First-principles data

[ωB97X-D3(BJ)] gaseous LaCl3(thf)⁺, doublet, cation of: trichloro(tetrahydrofuran)lanthanum: La partial atomic charge (Hirshfeld) = 0.96 e, lowest Hirshfeld (stockholder) charge at any one chlorine centre = -0.26 e, maximum Hirshfeld partial charge among the Cl atoms = -0.05 e, Hirshfeld partial charge on the C4H8O ligand = 0.39 e, Hirshfeld atomic spin population of lanthanum = 0.01, lowest Hirshfeld atomic spin density among the Cl atoms = 0.00
[ωB97X-D3(BJ)] gaseous La(NH2)(OiPr)2⁻, doublet, anion of: amidodiisopropoxolanthanum: La partial atomic charge (Hirshfeld) = 0.24 e, Hirshfeld charge on the NH2 ligand = -0.38 e, Hirshfeld charge on each isopropoxo ligand = -0.42 e, Hirshfeld atomic spin population of lanthanum = 0.95, amido ligand spin population (Hirshfeld) = 0.01, Hirshfeld spin population on each isopropoxo ligand = 0.02
[ωB97X-D3(BJ)] gaseous La(NH2)(NEtMe)2⁻, doublet, anion of: amidobis(ethylmethylamido)lanthanum: La partial atomic charge (Hirshfeld) = 0.19 e, Hirshfeld charge on the NH2 ligand = -0.38 e, least positive Hirshfeld charge on one ethylmethylamido ligand = -0.41 e, most positive Hirshfeld charge on one ethylmethylamido ligand = -0.40 e, Hirshfeld atomic spin population of lanthanum = 0.89, amido ligand spin population (Hirshfeld) = 0.01